{"compound": "BeO", "space_group": "No. 186", "system": "wurtzite", "method": "DFT-PBEsol", "lattice constant a [Å]": 2.696, "lattice constant c [Å]": 4.379}
{"compound": "layered hexagonal (held flat) ZnO with In on 8.33% of the cation sites and compensating vacancies on 4.17% of the cation sites", "system": "stress-free, one quasi-random Zn42In4O48 cell", "method": "DFT (LDA)", "remark": "not checked against measurements", "lattice constant a [Å]": 3.398, "lattice constant c [Å]": 4.449}
{"compound": "magnesium and tungsten co-doped zinc blende AlN, 37.5 at.% Mg and 12.5 at.% W on the cation sublattice", "system": "relaxed lattice parameters and positions (zero stress), one Al₂₄Mg₁₈W₆N₄₈ SQS, no configurational averaging", "method": "DFT-r2SCAN", "remark": "not checked against measurements", "lattice constant a [Å]": 4.549}
{"compound": "perovskite CaTiO₃ with 1 K for Ca and 1 Ta for Ti per 8 formula units", "system": "single SQS, zero stress, space group P1, pseudocubic axes with a ≤ b ≤ c", "method": "r2SCAN+rVV10", "remark": "not checked against measurements", "lattice constant a [Å]": 3.830, "lattice constant b [Å]": 3.831, "lattice constant c [Å]": 3.843, "volume per formula unit [Å³]": 56.40}
{"compound": "Zn/Ge co-substituted AlN in the layered hexagonal phase, kept flat, with cation-site fractions of 4.17% and 4.17%, respectively", "system": "relaxed lattice parameters and positions (zero stress), one Al₄₄Zn₂Ge₂N₄₈ SQS, no configurational averaging", "method": "DFT-r2SCAN", "remark": "not checked against measurements", "lattice constant a [Å]": 3.295, "lattice constant c [Å]": 4.184}
{"compound": "NaCl-type AlN with 2.08% Li and 4.17% Si substitution on the cation sublattice", "system": "relaxed lattice parameters and positions (zero stress), one Al₄₅Si₂LiN₄₈ SQS, no configurational averaging", "method": "DFT-r2SCAN", "remark": "not checked against measurements", "lattice constant a [Å]": 4.034}
{"compound": "B3 (zinc blende) GaN containing 18.8 at.% substitutional Mg (cation-site basis) and 6.25% compensating V_N (N-site basis)", "system": "relaxed lattice parameters and positions (zero stress), one Ga₃₉Mg₉N₄₅ SQS, no configurational averaging", "method": "r2SCAN+rVV10", "remark": "not checked against measurements", "lattice constant a [Å]": 4.556}
{"compound": "polar orthorhombic ZrO₂ (space group 29) with a cation-site Sn fraction of 6.25%", "system": "(111) growth plane, +2% biaxial strain, disorder represented by a single quasi-random Zr₃₀Sn₂O₆₄ supercell", "method": "DFT-r2SCAN", "remark": "not checked against measurements", "lattice constant a [Å]": 5.361, "lattice constant b [Å]": 5.103, "lattice constant c [Å]": 5.126}
{"compound": "wurtzite GaN co-doped with Mg (16.7% of cation sites) and Hf (16.7% of cation sites)", "system": "(0001) growth plane, 0% biaxial strain, disorder represented by a single quasi-random Ga₃₂Mg₈Hf₈N₄₈ supercell", "method": "DFT-r2SCAN", "remark": "not checked against measurements", "lattice constant a [Å]": 3.285, "lattice constant c [Å]": 5.223}
{"compound": "SrZrO₃ in the perovskite structure with 1 Ta and 1 N substituting for Zr and O, respectively, per 8 f.u.", "system": "most favorable arrangement found, cell and ions relaxed, space group P1, referred to pseudo-cubic axes a ≤ b ≤ c", "method": "DFT (LDA)", "remark": "not checked against measurements", "lattice constant a [Å]": 4.030, "lattice constant b [Å]": 4.041, "lattice constant c [Å]": 4.071, "volume per formula unit [Å³]": 66.30, "mean bond angle at the anions that join octahedra [degrees]": 155.2, "largest deviation of a cell angle from 90° [degrees]": 0.5}
{"compound": "cubic zinc-blende ZnS with 50% of the cations substituted by Cd", "system": "relaxed lattice parameters and positions (zero stress), one Zn₂₄Cd₂₄S₄₈ SQS, no configurational averaging", "method": "DFT-r2SCAN", "remark": "not checked against measurements", "lattice constant a [Å]": 5.629}
{"compound": "rutile cell of 16 TiO₂ formula units in which 1 La and 1 P occupy Ti sites", "system": "minimum-energy configuration among those examined, no residual stress, sp. gr. P1, rutile parent-cell axes (a ≤ b)", "method": "DFT-PBEsol", "remark": "not checked against measurements; the rutile cell is partly reconstructed; the rutile cell can't hold a distortion that may lower it", "lattice constant a [Å]": 4.635, "lattice constant b [Å]": 4.700, "lattice constant c [Å]": 2.998, "volume per formula unit [Å³]": 32.64, "largest deviation of a cell angle from 90° [degrees]": 1.6}
{"compound": "Sr/Ge co-substituted GaN in the layered hexagonal phase, kept flat, with cation-site fractions of 12.5% and 12.5%, respectively", "system": "relaxed lattice parameters and positions (zero stress), one Ga₃₆Sr₆Ge₆N₄₈ SQS, no configurational averaging", "method": "r2SCAN+rVV10", "remark": "not checked against measurements", "lattice constant a [Å]": 3.427, "lattice constant c [Å]": 4.776}
{"compound": "Ca₅Hf₄O₁₃ in the Ruddlesden-Popper structure", "system": "zero-stress Cmc2_1 structure, axes as in the ideal tetragonal RP cell, a ≤ b", "method": "DFT (LDA)", "remark": "this method missed its lab check", "lattice constant a [Å]": 3.954, "lattice constant b [Å]": 3.954, "lattice constant c [Å]": 35.208, "volume per formula unit [Å³]": 275.09}
{"compound": "perovskite SrZrO₃ with 1 Ga and 1 Ta both substituting for Zr per 8 formula units", "system": "most stable configuration found, fully relaxed, P1̄ symmetry, pseudocubic a ≤ b ≤ c", "method": "r2SCAN+rVV10", "remark": "not checked against measurements", "lattice constant a [Å]": 4.057, "lattice constant b [Å]": 4.060, "lattice constant c [Å]": 4.069, "volume per formula unit [Å³]": 67.01, "mean bond angle at the anions that join octahedra [degrees]": 158.8, "largest deviation of a cell angle from 90° [degrees]": 0.1}
{"compound": "perovskite CaTiO3 with 1 In for Ti and 1 Nb for Ti in 8 formula units", "system": "lowest arrangement found, stress-free, space group P1, pseudocubic axes a ≤ b ≤ c", "method": "r2SCAN+rVV10", "remark": "not checked against measurements", "lattice constant a [Å]": 3.837, "lattice constant b [Å]": 3.855, "lattice constant c [Å]": 3.863, "volume per formula unit [Å³]": 57.13, "mean bond angle at the anions that join octahedra [degrees]": 151.7, "largest deviation of a cell angle from 90° [degrees]": 1.3}